DFT results

A Ga atom (bonded to 4 O; 3.96 Å from the defect) at an O vacancy (charge 0; the missing O was bonded to 2 In, 1 Ga and 1 Zn; nearest metals Ga at 1.5 Å, Zn at 2.2 Å, In at 2.3 Å, In at 2.8 Å and Ga at 3.3 Å) in a-InGaZnO4 obtained at a quenching rate of 270 K ps⁻¹ was studied in r2SCAN meta-GGA (remark: not checked against measurements; a learned potential made the glass; with the core hole its sign may differ), where its initial-state Ga 1s binding-energy shift (relative to its element's mean in the defect-free film) equals -0.11 eV and its initial-state Ga 1s binding-energy shift (relative to the same atom without the defect) equals -0.12 eV.